Computed values

Sn₃O₅Te [P2₁, monoclinic]
functional: r2SCAN+rVV10
density: 6.43 g/cm³
energy above competing phases: 42 meV/atom
cohesive energy: 4.63 eV/atom
states at Fermi level: 0.08 per eV per atom

β-Mg3As2 [P-3m1]
functional: r²SCAN
density: 3.49 g/cm³
cohesive energy: 2.94 eV/atom
experiment: Mg3As2 (Mn2O3 type, Ia-3): density 3.148 g/cm³

Cd₂BiBr [I-42d, tetragonal], nonmagnetic calculation
functional: r2SCAN+rVV10
density: 5.98 g/cm³
cohesive energy: 1.93 eV/atom
states at Fermi level: 0.007 per eV per atom

Y₂MgC₂ [I4/mmm, tetragonal]
functional: r²SCAN
density: 4.17 g/cm³
cohesive energy: 5.24 eV/atom
states at Fermi level: 0.412 per eV per atom